First-principles data

According to r²SCAN, BeCdSi$_2$P$_4$ in I-4, no. 82 (remark: signs depend on the cell's orientation) has a piezo coefficient d14 of 0.7 pC/N, a piezo coefficient d15 of -0.4 pC/N, a piezo coefficient d31 of 0.2 pC/N and a piezo coefficient d36 of 1.3 pC/N.
According to HSE, Mg4Te3S in Pmm2 has an ion-clamped dielectric constant of 4.74, an optical refractive index of 2.18, a birefringence magnitude of 0.004, a R (below E$_g$) of 0.137 and an electronic contribution to the polarizability of 32.1 Å³ per formula unit.